Calculations on an O atom (bonded to 1 In, 1 Ga and 2 Zn; 3.88 Å from the defect) at interstitial H (charge +1; as a hydroxyl; nearest metals In at 2.5 Å, In at 2.7 Å, In at 2.7 Å, In at 2.7 Å and Zn at 2.7 Å) in a-InGaZnO (In:Ga:Zn = 2:2:1) with HSE06 on r2SCAN geometries (remark: such values missed their lab check; a learned potential made the glass; includes a lasting rearrangement of the glass) yield a ¹⁷O quadrupolar coupling constant C_Q of 3.36 MHz.
Calculations on an O atom (bonded to 3 Ga and 1 Zn; 3.01 Å from the defect) at an O vacancy holding one H (charge -1; as H on metal; the missing O was bonded to 1 Ga and 3 Zn; nearest metals Ga at 1.8 Å, Zn at 1.9 Å, Zn at 2.2 Å, Zn at 2.6 Å and Zn at 3.3 Å) in a-InGaZnO (In:Ga:Zn = 1:3:6) with DFT-r2SCAN (remark: not checked against measurements; a learned potential made the glass; metals trap two of the electrons, and in HSE06 such forms are almost never as stable as charge +1; without the cell's charged background, about 0.2 eV higher per unit of positive charge; with the core hole its sign may differ) yield a ΔEB(O 1s, initial state) with respect to the pristine-film O average of 1.05 eV and an initial-state O 1s core-level shift (CLS) from the same atom's binding energy in the pristine structure of 0.27 eV.
Calculations on CHCHC adsorbed on the Rh(211) surface precovered with 5.6 × 10^14 O atoms/cm² (in-plane cell area 1.07 nm²) with RPBE//rev-vdW-DF2 (remark: the same calculation in rev-vdW-DF2 missed its lab check on clean surfaces; the search may have missed a lower arrangement of the layer) yield a formation energy ΔEf with respect to gaseous CH4 and H2 of 4.36 eV and a change in E_ads with respect to the pristine surface (positive = less strongly bound) of 0.84 eV.
Calculations on the reaction Hf(N(CH3)2)2(NH3)* → Hf(N(CH3)2)(NH3)* + N(CH3)2* on Hf/N-terminated HfN(100) with RPBE//rev-vdW-DF2 (remark: the program warned about an electronic state) yield a transition-state energy relative to the adsorbed reactant of 1.29 eV.
Calculations on sphalerite-structure GaN:(Mg,Hf) with 4.17 at.% Mg and 4.17 at.% Hf relative to all cations (unstressed, disorder represented by a single Ga44Mg2Hf2N48 quasirandom cell) with r2SCAN+rVV10 yield an effective coordination number of N of 4.0 and an average first-shell bond length of N of 1.954 angstrom.
Calculations on a Ga atom (bonded to 5 O; 3.02 Å from the defect) at an O vacancy holding one H (charge -1; as H on metal; the missing O was bonded to 3 In and 1 Ga; nearest metals In at 1.6 Å, In at 1.7 Å, In at 2.5 Å, In at 3.3 Å and In at 3.4 Å) in a-InGaZnO (In:Ga:Zn = 4:1:1) with HSE06 on r2SCAN geometries (remark: such values missed their lab check; a learned potential made the glass; it may ionize in a larger cell; metals trap two of the electrons, and in HSE06 such forms are almost never as stable as charge +1; the sign means little, as η is near 1) yield a quadrupole interaction constant C_Q of the ⁷¹Ga nucleus of 6.0 MHz.
With ωB97M-V//ωB97X-D3(BJ), we obtain for the gas-phase dissociation AcOnBu⁺ (rearranged) → CH3CH2CH2CHOC(O)CH3⁺ + H (parent molecule: butyl acetate) (remark: not checked against measurements) a ΔE_diss(0 K) of 1.66 eV.
With transition-state theory on ωB97M-V//r2SCAN+rVV10, we obtain for HfCl4 adsorbed on a full inhibitor layer of bis(dimethylamino)dimethylsilane (bound by SiMe2(NMe2)2 + H* → SiC4H12N* + C2H7N; 2.3 per nm²) on hydroxylated m-ZrO2(-111) with 4.5 bridging OH/nm² (surface cell area 1.33 nm², p = 10 Pa) (remark: not checked against measurements; the reference layer relaxed to a lower form; with estimated vibrations) a log10(equilibrium coverage) of the molecularly adsorbed species at 250 °C, as a fraction of sites and with reactions neglected of -9.5.